First-principles data

Compound; Symmetry; Case; Functional; Result
Ni-Au-In compound Ni₂AuIn₃; Cccm; -; DFT-PBEsol; longest distance from Au to its first shell of neighbours 2.742 Å
Au-Cu-Sn compound Au₂CuSn₃; C2/m; +1% biaxial strain in the (001) plane; DFT-PBE; "longest distance from Au to its first shell of neighbours 2.958 Å; strain normal to the (001) plane -1.048 %"
Au-Ag-In-Sn compound Au₃Ag₂In₂Sn₂; Imm2; -; DFT-PBE; longest distance from Au to its first shell of neighbours 2.902 Å
AuBiCl₄ (gold bismuth chloride); Cmmm; -; PBE+D3(BJ); longest distance from Au to its first shell of neighbours 2.617 Å
Au-Ag compound Au₃Ag₅; Pm; +1% uniaxial strain along [100]; DFT-PBEsol; "longest distance from Au to its first shell of neighbours 2.923 Å; mean transverse strain -0.392 %"
Au3CuSn4; C2/m; -2% biaxial strain in the (001) plane; DFT-r2SCAN; "longest distance from Au to its first shell of neighbours 2.940 Å; strain normal to the (001) plane 2.524 %"
Au-In-Sn compound Au₄In₃Sn; Pmm2; -; DFT-PBE; longest distance from Au to its first shell of neighbours 3.191 Å
AuS₂Sb; C2/m; at 0.5 GPa; DFT-PBE; "longest distance from Au to its first shell of neighbours 2.587 Å; change in volume -1.180 %"
AuBiTe2O8; P2; at 4 GPa; DFT-PBEsol; "longest distance from Au to its first shell of neighbours 2.221 Å; change in volume -10.88 %"
CoAuGe₂ (cobalt gold germanide); Pmn2₁; -1.5% uniaxial strain along [100]; DFT-PBE; "longest distance from Au to its first shell of neighbours 3.133 Å; mean transverse strain 0.614 %"
AuPb2Sn2; Ccc2; -; DFT-r2SCAN; longest distance from Au to its first shell of neighbours 3.022 Å
Au-Cu-Sn compound AuCu₅Sn₆; C2/m; +1.5% uniaxial strain along [100]; DFT-PBEsol; "longest distance from Au to its first shell of neighbours 2.815 Å; mean transverse strain -0.542 %"
Sr3Ca3Au2ZnHg; Amm2; +2.4% biaxial strain in the (001) plane; DFT-PBEsol; "longest distance from Au to its first shell of neighbours 3.314 Å; strain normal to the (001) plane -2.300 %"
Au-In compound AuIn; Cmmm; at 6 GPa; DFT-PBE; "longest distance from Au to its first shell of neighbours 2.991 Å; change in volume -8.457 %"
Au2PdIn3Sn6; Cm; +1.5% biaxial strain in the (100) plane; DFT-PBEsol; "longest distance from Au to its first shell of neighbours 2.990 Å; strain normal to the (100) plane -2.157 %"
Au-Cu-Sn compound AuCuSn₈; C222; -1% biaxial strain in the (001) plane; DFT-PBE; longest distance from Au to its first shell of neighbours 2.940 Å
Au-In compound AuIn₄; Ccce; -1% biaxial strain in the (010) plane; DFT-r2SCAN; "longest distance from Au to its first shell of neighbours 2.854 Å; strain normal to the (010) plane 1.266 %"
AuITe₂; Pmma; -3% biaxial strain in the (010) plane; DFT-r2SCAN; "longest distance from Au to its first shell of neighbours 2.715 Å; strain normal to the (010) plane 1.714 %"
CoAuSe₄ (cobalt gold selenide); P2₁/c; -1% biaxial strain in the (001) plane; DFT-PBE; "longest distance from Au to its first shell of neighbours 2.948 Å; strain normal to the (001) plane 0.860 %"
AgAu2; Immm; -4.5% biaxial strain in the (001) plane; DFT-PBEsol; "longest distance from Au to its first shell of neighbours 3.112 Å; strain normal to the (001) plane 7.527 %"
Ni-Au-Sn compound NiAuSn₈; C222; +2% biaxial strain in the (001) plane; DFT-PBEsol; "longest distance from Au to its first shell of neighbours 2.917 Å; strain normal to the (001) plane -1.408 %"
Pt-Au-Sn compound PtAuSn₈; C222; -2.4% biaxial strain in the (010) plane; DFT-PBE; "longest distance from Au to its first shell of neighbours 2.911 Å; strain normal to the (010) plane 2.568 %"
AuZnP₃ (gold zinc phosphide); C2/m; -3% uniaxial strain along [100]; DFT-PBEsol; "longest distance from Au to its first shell of neighbours 2.332 Å; mean transverse strain 0.954 %"
AuScSn₂O₆ (gold scandium tin oxide); Pmm2; -; DFT-PBEsol; longest distance from Au to its first shell of neighbours 2.080 Å